{"compound": "Al3 In3 P5 Sb1", "space_group": "P3m1, No. 156", "system": "under biaxial strain of -3% in the (101̄0) plane", "method": "r2SCAN", "volume per atom [Å³ per atom]": 23}
{"compound": "C3 Mo1 Ta1 Ti1", "space_group": "P3m1, No. 156", "system": "at p = 16 GPa", "method": "HSE06", "volume per atom [Å³ per atom]": 10}
{"compound": "La1 Pb2 Pt1", "space_group": "P4/nmm, No. 129", "method": "r2SCAN", "remark": "doubtful: it includes the strain energy of another functional's geometry", "enthalpy of formation [eV/atom]": -0.7}
{"compound": "GaNi2Al", "space_group": "Fm-3m", "method": "LDA", "K0 [GPa]": 180}
{"compound": "RbPbCl3", "space_group": "R-3", "method": "TASK", "calculated direct gap Eg,dir [eV]": 5.596}
{"compound": "In2 O5 Zn2", "space_group": "P3̄m1, No. 164", "method": "LDA", "volume per atom [Å³ per atom]": 11}
{"compound": "wurtzite ZnTe", "space_group": "P63mc", "system": "-1.5% biaxial strain in the (11-20) plane", "method": "PBEsol", "electron effective mass m* [m₀]": 0.12, "lab value": "unstrained ZnTe (F-43m): electron mass = 0.12 m_e (average weighted mass)"}
{"compound": "Al2 Ba1 O6 Ti1", "space_group": "P4/mmm, No. 123", "method": "SevenNet-0 (machine-learned potential)", "lowest q = 0 optical phonon frequency ν_opt (minus sign if imaginary) [1/cm]": -380.8}
{"compound": "Co5 Ga2 Mn1", "space_group": "I4/mmm, No. 139", "system": "under biaxial strain of -1% in the (110) plane", "method": "PBEsol", "density of states within about 0.2 eV of the Fermi energy [states/eV per atom]": 0.830, "spin polarization around the Fermi energy [%]": -38.55, "max. atomic spin moment ms [μ_B]": 2.710, "strain energy [meV/atom]": 1.442, "avg. in-plane stress (+ = tension) [GPa]": -1.831}
{"compound": "Ag1 Cu1 O4 Sc2", "space_group": "P6̄m2, No. 187", "method": "PBEsol", "static dielectric constant ε0": 13}
{"compound": "W3GaC2", "space_group": "P63/mmc", "method": "WC", "density of states within about 0.4 eV of the Fermi energy [states/eV per atom]": 0.609}
{"compound": "C₁₄H₁₂O₈S₄", "space_group": "P1̄, No. 2", "system": "+2.4% strain applied along the [100] axis", "method": "r2SCAN", "hole conductivity effective mass (directional harmonic mean) [m₀]": 2.249}